Simulation summary

Formula, Space group, Case, Method, Remark, top zone-centre optical mode [cm⁻¹]
RbSc2Cl7 (rubidium scandium chloride), Cmmm, (001)-plane biaxial strain: -1.5%, r²SCAN, without LO-TO splitting, 322
Ag-Zn-Ga compound AgZn2Ga, R3m, "+3.38% shear, axes [1-100] and [11-20]", PBEsol, without LO-TO splitting, 209